When an H atom (neighbours Ga at 1.56 Å (which has 4 O); nearest O at 2.81 and 2.84 Å) at an O vacancy holding one H (charge -1; as H on metal; the missing O was bonded to 2 Ga and 1 Zn; nearest metals Ga at 1.9 Å, Zn at 2.5 Å, Ga at 2.9 Å, Ga at 3.1 Å and In at 3.6 Å) in amorphous InGaZnO₄ (a-InGaZnO₄) is calculated with r2SCAN (remark: such values missed their lab check, which had only other elements; a learned potential made the glass; metals trap two of the electrons, and in HSE06 such forms are almost never as stable as charge +1; includes a lasting rearrangement of the glass), the ²H quadrupolar coupling constant (C_Q) is 0.075 MHz and the η (EFG) is 0.01.